Relaxed structures from a DFT study of atomic Al adsorbed on Al/Rh-terminated RhAl(110) precovered with 15.8 Al per nm²

They can include metastable forms and reference structures, such as a clean host or a free molecule. Learned potentials proposed many of the starting structures, and made any amorphous part.

A slab (Al49Rh32), relaxed in rev-vdW-DF2 with the first 32 atoms held:
81
Lattice="10.3569 0 0 -3.4523 9.7646 0 0 0 25" pbc="T T F"
Rh 0.863 1.221 6
Al 3.452 1.221 6
Rh 6.042 1.221 6
Al 8.631 1.221 6
Al 0 3.662 6
Rh 2.589 3.662 6
Al 5.178 3.662 6
Rh 7.768 3.662 6
Rh -0.863 6.103 6
Al 1.726 6.103 6
Rh 4.315 6.103 6
Al 6.905 6.103 6
Al -1.726 8.544 6
Rh 0.863 8.544 6
Al 3.452 8.544 6
Rh 6.042 8.544 6
Al 0 0 8.114
Rh 2.589 0 8.114
Al 5.178 0 8.114
Rh 7.768 0 8.114
Rh -0.863 2.441 8.114
Al 1.726 2.441 8.114
Rh 4.315 2.441 8.114
Al 6.905 2.441 8.114
Al -1.726 4.882 8.114
Rh 0.863 4.882 8.114
Al 3.452 4.882 8.114
Rh 6.042 4.882 8.114
Rh -2.589 7.324 8.114
Al 0 7.324 8.114
Rh 2.589 7.324 8.114
Al 5.179 7.324 8.114
Rh 0.855 1.226 10.201
Al 3.463 1.244 10.209
Rh 6.055 1.216 10.22
Al -0.009 3.651 10.244
Rh 2.583 3.668 10.209
Rh 7.76 3.658 10.221
Rh -0.879 6.104 10.205
Al 1.731 6.112 10.23
Rh 4.323 6.103 10.232
Al -1.736 8.53 10.231
Rh 0.88 8.545 10.186
Rh 6.045 8.531 10.233
Al 8.637 1.206 10.262
Al 5.182 3.666 10.26
Al 6.905 6.093 10.277
Al 3.467 8.537 10.269
Al 0.034 0.009 12.321
Rh 2.604 0.029 12.268
Al 6.933 2.402 12.3
Rh 0.823 4.915 12.335
Al 3.451 4.867 12.299
Al 8.625 4.862 12.32
Al 5.216 7.291 12.349
Al 0.006 7.363 12.27
Al 1.756 9.75 12.281
Al 1.707 2.438 12.357
Rh 9.495 2.429 12.41
Rh 4.283 2.454 12.395
Rh 2.563 7.319 12.427
Rh 6.05 4.851 12.466
Rh -2.564 7.323 12.47
Rh 4.35 9.73 12.457
Al 3.719 0.942 14.441
Al -1.579 8.809 14.426
Al 0.146 3.779 14.47
Al 1.998 5.771 14.517
Al 5.612 2.941 14.61
Al -0.735 6.293 14.738
Al 3.817 7.773 14.705
Al 6.487 0.469 14.791
Al 8.341 2.385 14.846
Al 2.986 3.374 14.834
Al 4.836 5.384 14.799
Al 1.182 8.232 14.786
Al 5.645 9.718 14.838
Al 7.452 4.834 14.905
Al 6.711 7.296 14.972
Al 1.049 1.506 15.396
Al -2.903 9.132 16.836

A slab (Al49Rh32), relaxed in rev-vdW-DF2 with the first 32 atoms held:
81
Lattice="10.3569 0 0 -3.4523 9.7646 0 0 0 25" pbc="T T F"
Rh 0.863 1.221 6
Al 3.452 1.221 6
Rh 6.042 1.221 6
Al 8.631 1.221 6
Al 0 3.662 6
Rh 2.589 3.662 6
Al 5.178 3.662 6
Rh 7.768 3.662 6
Rh -0.863 6.103 6
Al 1.726 6.103 6
Rh 4.315 6.103 6
Al 6.905 6.103 6
Al -1.726 8.544 6
Rh 0.863 8.544 6
Al 3.452 8.544 6
Rh 6.042 8.544 6
Al 0 0 8.114
Rh 2.589 0 8.114
Al 5.178 0 8.114
Rh 7.768 0 8.114
Rh -0.863 2.441 8.114
Al 1.726 2.441 8.114
Rh 4.315 2.441 8.114
Al 6.905 2.441 8.114
Al -1.726 4.882 8.114
Rh 0.863 4.882 8.114
Al 3.452 4.882 8.114
Rh 6.042 4.882 8.114
Rh -2.589 7.324 8.114
Al 0 7.324 8.114
Rh 2.589 7.324 8.114
Al 5.179 7.324 8.114
Rh 0.847 1.222 10.204
Al 3.458 1.23 10.231
Rh 6.049 1.221 10.233
Al -0.01 3.648 10.231
Rh 7.771 3.649 10.233
Rh 2.606 3.662 10.186
Rh -0.871 6.109 10.201
Al 1.737 6.126 10.209
Rh 4.329 6.098 10.22
Al -1.735 8.534 10.243
Rh 0.857 8.55 10.209
Rh 6.034 8.541 10.22
Al 8.631 1.211 10.277
Al 5.193 3.655 10.271
Al 6.911 6.088 10.262
Al 3.456 8.548 10.261
Rh 2.55 0.031 12.334
Al 1.732 2.48 12.269
Al -1.694 4.893 12.322
Rh 0.878 4.911 12.267
Al 3.482 4.867 12.282
Al 5.205 7.285 12.298
Al 1.725 9.75 12.3
Al 6.898 9.746 12.319
Rh 4.29 2.436 12.43
Al 6.941 2.41 12.351
Al -0.02 7.32 12.357
Rh 2.557 7.336 12.394
Rh 7.768 7.313 12.406
Rh -0.838 2.441 12.468
Rh 6.076 4.85 12.457
Rh 4.323 9.735 12.466
Al 0.144 3.928 14.424
Al 1.99 5.822 14.441
Al 3.72 0.884 14.519
Al -1.589 8.663 14.469
Al 3.884 7.814 14.613
Al 0.984 1.411 14.736
Al 5.538 2.878 14.714
Al 6.563 0.493 14.802
Al 2.904 3.346 14.784
Al 7.365 4.818 14.844
Al 4.758 5.341 14.793
Al 6.616 7.252 14.834
Al 1.255 8.252 14.834
Al 5.728 9.702 14.907
Al 8.444 2.402 14.971
Al -0.69 6.387 15.389
Al -1.175 4.248 16.836

A slab (Al49Rh32), relaxed in rev-vdW-DF2 with the first 32 atoms held:
81
Lattice="10.3569 0 0 -3.4523 9.7646 0 0 0 25" pbc="T T F"
Rh 0.863 1.221 6
Al 3.452 1.221 6
Rh 6.042 1.221 6
Al 8.631 1.221 6
Al 0 3.662 6
Rh 2.589 3.662 6
Al 5.178 3.662 6
Rh 7.768 3.662 6
Rh -0.863 6.103 6
Al 1.726 6.103 6
Rh 4.315 6.103 6
Al 6.905 6.103 6
Al -1.726 8.544 6
Rh 0.863 8.544 6
Al 3.452 8.544 6
Rh 6.042 8.544 6
Al 0 0 8.114
Rh 2.589 0 8.114
Al 5.178 0 8.114
Rh 7.768 0 8.114
Rh -0.863 2.441 8.114
Al 1.726 2.441 8.114
Rh 4.315 2.441 8.114
Al 6.905 2.441 8.114
Al -1.726 4.882 8.114
Rh 0.863 4.882 8.114
Al 3.452 4.882 8.114
Rh 6.042 4.882 8.114
Rh -2.589 7.324 8.114
Al 0 7.324 8.114
Rh 2.589 7.324 8.114
Al 5.179 7.324 8.114
Rh 0.856 1.22 10.233
Al 3.447 1.211 10.231
Rh 6.057 1.219 10.204
Rh 2.595 3.656 10.209
Al 5.188 3.673 10.243
Rh 7.776 3.665 10.22
Rh -0.876 6.107 10.22
Al 1.715 6.079 10.209
Rh 4.323 6.097 10.2
Rh 0.846 8.543 10.187
Al 3.462 8.558 10.231
Rh 6.038 8.557 10.233
Al 8.631 1.23 10.278
Al -0.004 3.657 10.261
Al 6.898 6.118 10.262
Al -1.74 8.551 10.271
Rh 4.354 2.411 12.332
Al 1.726 2.456 12.302
Al 6.91 2.459 12.319
Al 8.604 4.92 12.299
Al -0.03 7.338 12.282
Rh 2.574 7.295 12.268
Al 5.146 7.313 12.32
Al 1.72 9.727 12.27
Rh 2.615 0.005 12.431
Al 10.322 0.03 12.354
Rh 0.895 4.87 12.394
Al 3.472 4.886 12.357
Rh 6.04 4.893 12.407
Rh 7.743 0.001 12.469
Rh -0.871 2.471 12.467
Rh 7.734 7.355 12.455
Al 1.465 6.381 14.441
Al 3.315 8.272 14.423
Al 3.191 1.556 14.519
Al 5.052 3.534 14.467
Al -0.428 4.394 14.614
Al 5.93 1.023 14.738
Al -2.081 9.333 14.722
Al 0.344 1.951 14.804
Al 2.204 3.953 14.833
Al 7.193 4.96 14.84
Al -1.303 6.868 14.792
Al 6.447 7.397 14.836
Al 0.554 8.858 14.783
Al 8.084 2.508 14.901
Al 8.817 0.044 14.974
Al 4.157 5.812 15.381
Al 4.629 7.954 16.834

A slab (Al49Rh32), relaxed in rev-vdW-DF2 with the first 32 atoms held:
81
Lattice="10.3569 0 0 -3.4523 9.7646 0 0 0 25" pbc="T T F"
Rh 0.863 1.221 6
Al 3.452 1.221 6
Rh 6.042 1.221 6
Al 8.631 1.221 6
Al 0 3.662 6
Rh 2.589 3.662 6
Al 5.178 3.662 6
Rh 7.768 3.662 6
Rh -0.863 6.103 6
Al 1.726 6.103 6
Rh 4.315 6.103 6
Al 6.905 6.103 6
Al -1.726 8.544 6
Rh 0.863 8.544 6
Al 3.452 8.544 6
Rh 6.042 8.544 6
Al 0 0 8.114
Rh 2.589 0 8.114
Al 5.178 0 8.114
Rh 7.768 0 8.114
Rh -0.863 2.441 8.114
Al 1.726 2.441 8.114
Rh 4.315 2.441 8.114
Al 6.905 2.441 8.114
Al -1.726 4.882 8.114
Rh 0.863 4.882 8.114
Al 3.452 4.882 8.114
Rh 6.042 4.882 8.114
Rh -2.589 7.324 8.114
Al 0 7.324 8.114
Rh 2.589 7.324 8.114
Al 5.179 7.324 8.114
Rh 0.866 1.208 10.232
Al 3.443 1.207 10.231
Rh 6.059 1.222 10.186
Rh 2.581 3.667 10.201
Al 5.189 3.685 10.209
Rh 7.781 3.657 10.22
Rh -0.871 6.099 10.22
Al 1.717 6.093 10.244
Rh 4.309 6.109 10.209
Rh 0.847 8.546 10.205
Rh 6.048 8.544 10.232
Al 3.457 8.553 10.232
Al 8.646 1.214 10.27
Al 0.007 3.646 10.262
Al 6.909 6.107 10.26
Al -1.726 8.534 10.276
Al 5.184 0.04 12.269
Al 1.759 2.45 12.327
Al 6.935 2.425 12.281
Rh 4.329 2.47 12.269
Al -1.698 4.842 12.297
Al -0.007 7.303 12.322
Al 5.178 7.309 12.298
Rh 2.548 7.357 12.339
Al -3.414 9.732 12.345
Rh 0.863 4.871 12.405
Al 3.433 4.878 12.355
Rh 6.009 4.895 12.396
Rh 4.289 9.76 12.43
Rh 2.614 -0.001 12.465
Rh -0.828 2.406 12.46
Rh 7.776 7.292 12.464
Al 3.615 1.469 14.424
Al 5.454 3.376 14.441
Al 1.889 6.199 14.47
Al 3.735 8.205 14.523
Al 7.346 5.384 14.605
Al 9.004 0.452 14.699
Al 1.01 8.715 14.735
Al 6.369 0.9 14.785
Al 8.216 2.91 14.793
Al -0.291 4.83 14.834
Al 4.724 5.809 14.827
Al 6.567 7.825 14.798
Al 0.47 2.401 14.857
Al -1.175 7.28 14.913
Al -1.92 9.739 14.959
Al 2.807 3.931 15.404
Al 2.289 1.792 16.832

A slab (Al48Rh32), relaxed in rev-vdW-DF2 with the first 32 atoms held:
80
Lattice="10.3569 0 0 -3.4523 9.7646 0 0 0 25" pbc="T T F"
Rh 0.863 1.221 6
Al 3.452 1.221 6
Rh 6.042 1.221 6
Al 8.631 1.221 6
Al 0 3.662 6
Rh 2.589 3.662 6
Al 5.178 3.662 6
Rh 7.768 3.662 6
Rh -0.863 6.103 6
Al 1.726 6.103 6
Rh 4.315 6.103 6
Al 6.905 6.103 6
Al -1.726 8.544 6
Rh 0.863 8.544 6
Al 3.452 8.544 6
Rh 6.042 8.544 6
Al 0 0 8.114
Rh 2.589 0 8.114
Al 5.178 0 8.114
Rh 7.768 0 8.114
Rh -0.863 2.441 8.114
Al 1.726 2.441 8.114
Rh 4.315 2.441 8.114
Al 6.905 2.441 8.114
Al -1.726 4.882 8.114
Rh 0.863 4.882 8.114
Al 3.452 4.882 8.114
Rh 6.042 4.882 8.114
Rh -2.589 7.324 8.114
Al 0 7.324 8.114
Rh 2.589 7.324 8.114
Al 5.179 7.324 8.114
Rh 0.852 1.224 10.194
Al 3.464 1.233 10.229
Rh 6.05 1.221 10.228
Al -0.011 3.651 10.226
Rh 2.602 3.659 10.197
Rh 7.758 3.663 10.226
Rh -0.874 6.106 10.195
Al 1.738 6.115 10.229
Rh 4.324 6.103 10.228
Al -1.737 8.533 10.226
Rh 0.876 8.54 10.197
Rh 6.032 8.544 10.226
Al 8.626 1.219 10.271
Al 5.183 3.663 10.275
Al 6.899 6.101 10.271
Al 3.457 8.546 10.276
Al -0.001 0.022 12.31
Rh 2.587 0 12.281
Al 1.727 2.442 12.306
Al 6.903 2.445 12.336
Al -1.728 4.902 12.309
Rh 0.861 4.883 12.28
Al 3.453 4.858 12.312
Al 0.001 7.325 12.304
Al 5.176 7.327 12.337
Al 1.727 9.741 12.31
Rh -0.845 2.45 12.413
Rh 4.3 2.429 12.426
Rh -2.571 7.33 12.413
Rh 2.574 7.312 12.428
Rh 7.769 0.004 12.459
Rh 6.041 4.886 12.461
Al 3.572 0.866 14.484
Al -0.116 3.967 14.473
Al 1.847 5.748 14.486
Al -1.846 8.851 14.474
Al 6.443 0.267 14.832
Al 0.688 1.529 14.824
Al 8.338 2.135 14.787
Al 5.473 2.686 14.818
Al 2.772 3.302 14.829
Al 7.372 4.556 14.83
Al 4.716 5.15 14.835
Al -1.04 6.411 14.811
Al 6.612 7.017 14.786
Al 3.746 7.568 14.823
Al 1.044 8.184 14.827
Al 5.645 9.438 14.828
